## N at the Σ17 (530)[001] symmetric tilt grain boundary in bcc Mo, 1.15 solute atoms per nm²
PBEsol results
remark: the same calculation in r2SCAN missed its lab check
lowest segregation energy E_seg,min with respect to the most stable solute site in bulk Mo (negative if bound): -1.89 eV